DFT results

## Na₂ZrMoO₆ (R3, #146)
MACE-MPA-0 (machine-learned potential) results
elastic constant C44: 49.94 GPa
highest zone-centre vibration of the computed cell: 846.5 cm⁻¹
Poisson's ratio (Hill average): 0.269
longitudinal speed of sound in a polycrystal: 6.338 km/s
transverse speed of sound in a polycrystal: 3.563 km/s
elastic Debye temperature: 505.7 K

## TaMoN2 (P-3m1)
SevenNet-0 (machine-learned potential) results
elastic constant C44: 99.37 GPa
Poisson's ratio (Hill average): 0.336
longitudinal speed of sound in a polycrystal: 6.738 km/s
transverse speed of sound in a polycrystal: 3.346 km/s
elastic Debye temperature: 509.5 K

## SrPtZnGa (R3m, #160)
PET-OMat-S (machine-learned potential) results
elastic constant C44: 15.25 GPa
Poisson's ratio (Hill average): 0.342
longitudinal speed of sound in a polycrystal: 3.455 km/s
transverse speed of sound in a polycrystal: 1.693 km/s
elastic Debye temperature: 198.4 K

## Be₃LaYAs₄ (P-6m2, #187)
MACE-MPA-0 (machine-learned potential) results
elastic constant C44: 24.04 GPa
highest zone-centre vibration of the computed cell: 693.6 cm⁻¹

## ordered Mg₀.₅Zn₀.₅O (P3m1, #156)
vdW-DF2 results
elastic constant C44: 49.94 GPa
Poisson's ratio (Hill average): 0.315
longitudinal speed of sound in a polycrystal: 6.741 km/s
transverse speed of sound in a polycrystal: 3.506 km/s
elastic Debye temperature: 498.5 K

## AgCu3O2 (R-3m)
MACE-MPA-0 (machine-learned potential) results
elastic constant C44: 2.42 GPa
Poisson's ratio (Hill average): 0.465
longitudinal speed of sound in a polycrystal: 3.533 km/s
transverse speed of sound in a polycrystal: 0.902 km/s
elastic Debye temperature: 125.6 K

## ordered Sc₀.₅In₀.₅N (R-3m, #166)
PET-OMAD-S (machine-learned potential) results
elastic constant C44: 82.30 GPa
Poisson's ratio (Hill average): 0.258
longitudinal speed of sound in a polycrystal: 6.919 km/s
transverse speed of sound in a polycrystal: 3.951 km/s
elastic Debye temperature: 573.5 K

## ordered Ga₀.₅Al₀.₅P₀.₅Sb₀.₅ (R3m, #160)
PET-OMat-S (machine-learned potential) results
elastic constant C44: 28.79 GPa

## CoCu₂ (Fm-3m, #225)
PBE results
elastic constant C44: 8.82 GPa
largest spin moment on one atom: 1.612 μB

## Ruddlesden–Popper Cs₂CdCl₄
SevenNet-l3i5 (machine-learned potential) results
elastic constant C44: 1.10 GPa
Poisson's ratio (Hill average): 0.378
longitudinal speed of sound in a polycrystal: 2.509 km/s
transverse speed of sound in a polycrystal: 1.113 km/s
elastic Debye temperature: 113.8 K

## PdNiGeSi (Pmm2, #25)
MACE-MPA-0 (machine-learned potential) results
elastic constant C44: 51.31 GPa
Poisson's ratio (Hill average): 0.348
longitudinal speed of sound in a polycrystal: 4.650 km/s
transverse speed of sound in a polycrystal: 2.242 km/s
elastic Debye temperature: 312.5 K

## NiCuAl (I4mm, #107)
PBEsol results
elastic constant C44: 117.8 GPa

## ordered Hg₀.₄Zn₀.₆S₀.₈Se₀.₂ (R3m, #160)
Stillinger-Weber (force field) results
elastic constant C44: 24.34 GPa

## ordered Hg₀.₅Zn₀.₅Se₀.₅Te₀.₅ (P3m1, #156)
PET-OMAD-S (machine-learned potential) results
elastic constant C44: 14.97 GPa
Poisson's ratio (Hill average): 0.338
longitudinal speed of sound in a polycrystal: 3.235 km/s
transverse speed of sound in a polycrystal: 1.599 km/s
elastic Debye temperature: 175.4 K

## ordered CdS₀.₆Se₀.₂Te₀.₂ (R3m, #160)
Stillinger-Weber (force field) results
elastic constant C44: 30.37 GPa

## La6In2CO (P4/mmm)
MACE-MPA-0 (machine-learned potential) results
elastic constant C44: 31.86 GPa